Calculated properties

| crystal | case | method | result |
|---|---|---|---|
| AlAs | O substitutional on As (O_As), charge +1, O relaxed off the site | DFT (r2SCAN) | d(O–Al) for the 3 closest Al neighboring O or its starting site 1.93 Å; k_stretch(O–Al) for the 3 nearest Al neighbouring O or its starting site 3.5 eV/Å²; distance r(O–Al) to the 4th nearest Al (counting atoms neighbouring O or its site before relaxation) 3.63 Å; stretching constant k(O–Al) for the 4th nearest Al among atoms neighboring O or its starting site -0.5 eV/Å² |
| AlSb | O substitutional on Sb (O_Sb), charge -1, O relaxed off the site | DFT (r2SCAN) | d(O–Al) for the 2 closest Al neighboring O or its starting site 1.87 Å; k_stretch(O–Al) for the 2 nearest Al neighbouring O or its starting site 6.7 eV/Å²; O–Al distance for the 3rd nearest Al atom among the neighbors of O and of its initial site 1.95 Å; O–Al bond-stretching force constant (3rd closest Al atom among the neighbours of O and of its original site) 3.0 eV/Å²; distance r(O–Al) to the 4th nearest Al (counting atoms neighbouring O or its site before relaxation) 3.33 Å; stretching constant k(O–Al) for the 4th nearest Al among atoms neighboring O or its starting site 0.4 eV/Å² |
| zinc-blende AlP | O interstitial (O_i), charge -2 | DFT (r2SCAN) | d(O–Al) for the 4 closest Al atoms 1.96 Å; O–Al stretching force constant for the 4 nearest Al neighbors 2.5 eV/Å²; d(O–P) for the 6 closest P atoms 2.89 Å; O–P stretching force constant for the 6 nearest P neighbors 3.1 eV/Å² |
| AlN | O substitutional on N (O_N), charge -1, O relaxed off the site | hybrid DFT (HSE06) | shortest O–Al distance among the neighbors of O and of its initial site 1.75 Å; O–Al bond-stretching force constant (closest Al atom among the neighbours of O and of its original site) 15.3 eV/Å²; O–Al distance for the 2nd to 3rd nearest Al atoms among the neighbors of O and of its initial site 1.83 Å; k_stretch(O–Al) for the 2nd–3rd nearest Al neighbouring O or its starting site 8.9 eV/Å²; distance r(O–Al) to the 4th nearest Al (counting atoms neighbouring O or its site before relaxation) 2.80 Å; stretching constant k(O–Al) for the 4th nearest Al among atoms neighboring O or its starting site 0.5 eV/Å² |